First-principles data

Formula, Case, Method, Remark, Result
gas-phase reaction Rh(acac)3 + H2O → Rh(OH)(acac)2 + Hacac, acac: acetylacetonato, transition-state theory on PBE0-D3(BJ), not checked against measurements; the saddle lies below the separated products; a lower saddle may have been missed; the barrier from the reactants' complex may be much higher, log10 of the pseudo-first-order rate constant in s⁻¹ at 100 Pa of co-reactant and 200 °C -8.5; log10 of the pseudo-first-order rate constant in s⁻¹ at 100 Pa of co-reactant and 300 °C -6.5; log10 of the pseudo-first-order rate constant in s⁻¹ at 100 Pa of co-reactant and 400 °C -5.0
gas-phase reaction Al(NMe2)3 + H2O → Al(NMe2)2(OH) + HNMe2, -, transition-state theory on CCSD(T)//PBE0-D3(BJ), not checked against measurements; the reactants first form a complex; the barrier from the reactants' complex may be much higher, log10 of the pseudo-first-order rate constant in s⁻¹ at 100 Pa of co-reactant and 300 °C 6.6; log10 of the pseudo-first-order rate constant in s⁻¹ at 100 Pa of co-reactant and 400 °C 6.1
gas-phase reaction InEt3 + HF → InEt2F + C2H6, -, transition-state theory on PBE0-D3(BJ), not checked against measurements; the reactants first form a complex; the barrier from the reactants' complex may be much higher, log10 of the pseudo-first-order rate constant in s⁻¹ at 100 Pa of co-reactant and 200 °C 3.3; log10 of the pseudo-first-order rate constant in s⁻¹ at 100 Pa of co-reactant and 300 °C 3.2; log10 of the pseudo-first-order rate constant in s⁻¹ at 100 Pa of co-reactant and 400 °C 3.1
gas-phase reaction SiMe3(OEt) + HF → SiMe2F(OEt) + CH4, -, transition-state theory on PBE0-D3(BJ), not checked against measurements; the barrier from the reactants' complex may be much higher, log10 of the pseudo-first-order rate constant in s⁻¹ at 100 Pa of co-reactant and 200 °C -11.3; log10 of the pseudo-first-order rate constant in s⁻¹ at 100 Pa of co-reactant and 300 °C -9.0; log10 of the pseudo-first-order rate constant in s⁻¹ at 100 Pa of co-reactant and 400 °C -7.3
gas-phase reaction Rh(allyl)(CO)2 + NH3 → Rh(NH2)(CO)2 + propene, -, transition-state theory on PBE0-D3(BJ), not checked against measurements; the saddle lies below the separated products; the barrier from the reactants' complex may be much higher, log10 of the pseudo-first-order rate constant in s⁻¹ at 100 Pa of co-reactant and 200 °C -5.0; log10 of the pseudo-first-order rate constant in s⁻¹ at 100 Pa of co-reactant and 300 °C -3.7; log10 of the pseudo-first-order rate constant in s⁻¹ at 100 Pa of co-reactant and 400 °C -2.8
gas-phase reaction IrBr3 + NH3 → IrBr2(NH2) + HBr, -, transition-state theory on ωB97M-V//PBE0-D3(BJ), not checked against measurements; a ground state's spin is unsure; the products need a change of spin; the barrier from the reactants' complex may be much higher, log10 of the pseudo-first-order rate constant in s⁻¹ at 100 Pa of co-reactant and 200 °C 0.1; log10 of the pseudo-first-order rate constant in s⁻¹ at 100 Pa of co-reactant and 300 °C 0.6; log10 of the pseudo-first-order rate constant in s⁻¹ at 100 Pa of co-reactant and 400 °C 1.0
the gas-phase reaction AlH3(NEtMe2) + H2O → AlH2(OH)(NEtMe2) + H2, -, transition-state theory on r2SCAN-D4//PBE0-D3(BJ), not checked against measurements; the barrier from the reactants' complex may be much higher, log10 of the pseudo-first-order rate constant in s⁻¹ at 100 Pa of co-reactant and 200 °C 0.2; log10 of the pseudo-first-order rate constant in s⁻¹ at 100 Pa of co-reactant and 300 °C 0.6; log10 of the pseudo-first-order rate constant in s⁻¹ at 100 Pa of co-reactant and 400 °C 0.8
gas-phase reaction NbBr5 + NH3 → NbBr4(NH2) + HBr, -, transition-state theory on PBE0-D3(BJ), not checked against measurements; the barrier from the reactants' complex may be much higher, log10 of the pseudo-first-order rate constant in s⁻¹ at 100 Pa of co-reactant and 200 °C -1.2; log10 of the pseudo-first-order rate constant in s⁻¹ at 100 Pa of co-reactant and 300 °C -0.6; log10 of the pseudo-first-order rate constant in s⁻¹ at 100 Pa of co-reactant and 400 °C -0.1